DFT results

r²SCAN run on NTa [P-62m], interstitial B (B_i), another low site, B takes a site of N and pushes that atom out, B next to 1 N, host N displaced off the lattice sites, 0.29 Å from the nearest ideal N site finished: Bader charge of B = -0.61 e, Bader volume of B = 9.0 Å³
rev-vdW-DF2//r2SCAN+rVV10 run on NH2 adsorbed on AlN(10-10), with one NH2 on each top Al and one H on each top N, coverage 1.08 per nm², intact (remark: not checked against measurements) finished: adsorption energy (negative if bound) = -0.45 eV
r2SCAN-D4//ωB97X-D3(BJ) run on gas-phase dissociative ionization e⁻ + AsMe2(SiMe3) → AsMe2⁺ + SiMe3 + 2 e⁻ (remark: not checked against measurements) finished: thermochemical threshold energy at 0 K = 10.60 eV
r2SCAN+rVV10//rev-vdW-DF2 run on H2 on (CH3)3CN/Mo(321) at a precoverage of 3.0 (CH3)3CN/nm², 1.67 nm² cell (remark: the same calculation in rev-vdW-DF2 missed its lab check on clean surfaces; the layer rearranges into a higher form than its reference, and a lower one may exist; an adsorbed state may be short-lived; it may split as it lands; the layer has a lower arrangement that the search missed; the search may have missed a lower arrangement of the layer; the clean surface's cell may differ in width) finished: change in adsorption energy from the clean surface (positive if weaker) = 0.29 eV